titanium diboride (P6/mmm, No. 191), Si in solid solution, Δμi ≤ 0 and vacancy E_f ≥ 0 as the only bounds on the rich limits, no limits from other compounds; r²SCAN (remark: this method missed its lab check; may not be converged with the cell's size; this route is in doubt); equilibrium activation energy of diffusion by Ti vacancies, from its most stable site (Ti-rich): 14.16 eV; equilibrium activation energy of diffusion by Ti vacancies, from its most stable site (B-rich): 5.92 eV
titanium nitride (Fm-3m, No. 225), Mo in solid solution, Δμi ≤ 0 and vacancy E_f ≥ 0 as the only bounds on the rich limits, no limits from other compounds; r²SCAN (remark: this method missed its lab check); equilibrium activation energy of diffusion by Ti vacancies, from its most stable site (Ti-rich): 6.31 eV; equilibrium activation energy of diffusion by Ti vacancies, from its most stable site (N-rich): 4.09 eV
pentatitanium trisilicide (P6_3/mcm, No. 193), Co in solid solution, Δμi ≤ 0 and vacancy E_f ≥ 0 as the only bounds on the rich limits, no limits from other compounds; PBEsol on r2SCAN geometries (remark: the same calculation in r2SCAN missed its lab check); equilibrium activation energy of diffusion by Ti vacancies, from its most stable site (Ti-rich): 6.48 eV; equilibrium activation energy of diffusion by Ti vacancies, from its most stable site (Si-rich): 4.20 eV
dititanium nitride (P4_2/mnm, No. 136), Ru in solid solution, Δμi ≤ 0 and vacancy E_f ≥ 0 as the only bounds on the rich limits, no limits from other compounds; RPBE on r2SCAN geometries (remark: the same calculation in r2SCAN missed its lab check); equilibrium activation energy of diffusion by Ti vacancies, from its most stable site (Ti-rich): 5.62 eV; equilibrium activation energy of diffusion by Ti vacancies, from its most stable site (N-rich): 3.85 eV
TiSi2 (Fddd), dissolved W, rich limits set by the pure elements or spontaneous vacancies, ignoring other compounds; optB86b-vdW on r2SCAN geometries (remark: the same calculation in r2SCAN missed its lab check); equilibrium activation energy of diffusion by Ti vacancies, from its most stable site (Ti-rich): 9.13 eV; equilibrium activation energy of diffusion by Ti vacancies, from its most stable site (Si-rich): 7.48 eV